Crystal  Space group  System  Functional  Remark  Result
Br6 Tl2 Zr1  R-3, #148  -  HSE06+BSE  -  ground-state direct-exciton binding energy 0.866 eV; energy of the first bright exciton 3.009 eV; index of refraction at 589 nm (excitons included) 2.434
LaYSi2O7  C2  -  HSE06+BSE  doubtful  ground-state direct-exciton binding energy 0.911 eV; energy of the first bright exciton 5.627 eV; index of refraction at 589 nm (excitons included) 1.842
B2 Lu1 O6 Sc1  R-3, #148  -  HSE06+BSE  doubtful  ground-state direct-exciton binding energy 0.976 eV; energy of the first bright exciton 5.634 eV; index of refraction at 589 nm (excitons included) 1.916
Hf1 S6 Sn1 Zr1  R3, #146  two-dimensional (2D) nanosheet, 1L  HSE06+BSE  -  ground-state direct-exciton binding energy 0.765 eV; energy of the first bright exciton 1.656 eV
PbTe2  Pnnm  (001) surface, 4.7 Å film  HSE06+BSE  -  ground-state direct-exciton binding energy 0.557 eV; energy of the first bright exciton 1.058 eV
As1 Be1 H1 Sr1 (11-20)  P3m1, #156  4.0-Å-thick slab  HSE06+BSE  -  ground-state direct-exciton binding energy 1.283 eV; energy of the first bright exciton 1.570 eV
Hf3 Mg2 O10 Ti1  Cm, #8  -  HSE06+BSE  -  ground-state direct-exciton binding energy 1.246 eV; energy of the first bright exciton 4.093 eV; index of refraction at 589 nm (excitons included) 2.033
S6 Sn2 Zr1  P-31m, #162  two-dimensional (2D) nanosheet, 1L  G0W0+BSE  -  ground-state direct-exciton binding energy 0.737 eV; energy of the first bright exciton 1.780 eV
Al1 In1 Se2 (100)  P-1, #2  4.9-Å-thick slab  HSE06+BSE  -  ground-state direct-exciton binding energy 0.774 eV
Br2 Cs1 K1 O8  R-3m, #166  -  HSE06+BSE  -  ground-state direct-exciton binding energy 3.433 eV; energy of the first bright exciton 4.434 eV
platinum(IV) sulfide  P6_3mc, #186  two-dimensional (2D) nanosheet, 1L  HSE06+BSE  -  ground-state direct-exciton binding energy 0.726 eV; energy of the first bright exciton 2.228 eV
Cs3 F1 O4 S1  P-43m, #215  -  G0W0+BSE  -  ground-state direct-exciton binding energy 1.367 eV; index of refraction at 589 nm (excitons included) 1.547